strontium in gold at 600 K was studied in DFT-r2SCAN, where its free energy of segregation to grain boundaries equals -0.944 eV, its segregation energy at the deepest site equals -1.184 eV and its volume added per dissolved atom equals 14.754 Å³.